{"formula": "LaCoP", "sg": "I4_1md", "case": "-0.8% biaxial strain parallel to (001)", "xc": "LDA", "electronic density of states near the Fermi level (within about 0.2 eV) [states/eV per atom]": 0.975, "energy relative to the unstrained structure [meV atom⁻¹]": 1.327, "mean in-plane normal stress in the tension-positive convention [GPa]": -1.613}
{"formula": "NiMgGa", "sg": "Amm2", "xc": "r²SCAN+rVV10", "electronic density of states near the Fermi level (within about 0.2 eV) [states/eV per atom]": 0.447}
{"formula": "rutile tungsten(IV) oxide", "sg": "P4_2/mnm", "case": "+1% biaxial strain in (100), no Poisson relaxation", "xc": "revTPSS", "electronic density of states near the Fermi level (within about 0.2 eV) [states/eV per atom]": 0.259}
{"formula": "SrAlGa4", "sg": "P6/mmm", "case": "in the unit cell of SrMgGa4", "xc": "r2SCAN", "electronic density of states near the Fermi level (within about 0.2 eV) [states/eV per atom]": 0.320, "free-carrier plasma energy averaged over all directions [eV]": 6.576, "ab-plane unscreened plasma frequency [eV]": 7.510, "ω_p ∥ c [eV]": 4.112, "⟨ρλ⟩ (orientational average) [10⁻¹⁶ Ω m²]": 12.75, "ab-plane ρ × λ [10⁻¹⁶ Ω m²]": 10.17}
{"formula": "TiTaIr2", "sg": "Pm", "xc": "LDA", "electronic density of states near the Fermi level (within about 0.2 eV) [states/eV per atom]": 0.742, "mean Fermi velocity ⟨v_F⟩ [10⁵ m/s]": 3.604}
{"formula": "Al2TaC3", "sg": "P-3m1", "case": "-2% biaxial strain in the (10-10) plane", "xc": "HSE06", "electronic density of states near the Fermi level (within about 0.2 eV) [states/eV per atom]": 0.207, "energy relative to the unstrained structure [meV atom⁻¹]": 12.07, "mean in-plane normal stress in the tension-positive convention [GPa]": -10.33}
{"formula": "YOs", "sg": "P6_3/mmc", "xc": "r²SCAN+D3(BJ)", "electronic density of states near the Fermi level (within about 0.2 eV) [states/eV per atom]": 0.361, "mean Fermi velocity ⟨v_F⟩ [10⁵ m/s]": 7.684}
{"formula": "InAl3N2As2", "sg": "P3m1", "case": "at 10 GPa", "xc": "r2SCAN", "electronic density of states near the Fermi level (within about 0.2 eV) [states/eV per atom]": 0.055}
{"formula": "In2B3As2Sb3", "sg": "Imm2", "xc": "LDA", "electronic density of states near the Fermi level (within about 0.2 eV) [states/eV per atom]": 0.161}
{"formula": "CaLaIrCu", "sg": "P3m1", "xc": "LDA", "electronic density of states near the Fermi level (within about 0.2 eV) [states/eV per atom]": 0.520, "mean Fermi velocity ⟨v_F⟩ [10⁵ m/s]": 4.597}
{"formula": "MgPtPdAl", "sg": "F-43m", "xc": "HSEsol", "electronic density of states near the Fermi level (within about 0.2 eV) [states/eV per atom]": 0.305, "mean Fermi velocity ⟨v_F⟩ [10⁵ m/s]": 10.72, "Voigt–Reuss–Hill shear modulus [GPa]": 33.47, "polycrystalline Young's modulus (Hill) [GPa]": 93.79, "elastic tensor component C11 [GPa]": 166.6, "elastic tensor component C12 [GPa]": 153.2}
{"formula": "Y3ScC2Te2", "sg": "P3m1", "case": "in the unit cell of Y3ScC2Se2", "xc": "r2SCAN", "electronic density of states near the Fermi level (within about 0.2 eV) [states/eV per atom]": 0.112}
{"formula": "kagome iron monogermanide", "xc": "HISS", "electronic density of states near the Fermi level (within about 0.2 eV) [states/eV per atom]": 0.248, "spin polarization ratio near the Fermi energy [%]": 7.96, "maximum site-projected spin moment [Bohr magnetons]": 2.954, "expt.": "ordered moment = 1.67 μB (hexagonal, for Fe, 4.2 K)"}
{"formula": "Ir3Mg", "sg": "Cmmm", "xc": "r²SCAN+SOC", "electronic density of states near the Fermi level (within about 0.2 eV) [states/eV per atom]": 0.758, "mean Fermi velocity ⟨v_F⟩ [10⁵ m/s]": 4.497}
{"formula": "lanthanum diarsenide (LaAs2)", "sg": "P2_1/m", "xc": "LDA", "remark": "doubtful", "electronic density of states near the Fermi level (within about 0.2 eV) [states/eV per atom]": 0.435}
{"formula": "L10 AuCu", "case": "[100] axis strained uniaxially by +2%", "xc": "LDA+SOC", "electronic density of states near the Fermi level (within about 0.2 eV) [states/eV per atom]": 0.296, "mean Fermi velocity ⟨v_F⟩ [10⁵ m/s]": 9.378}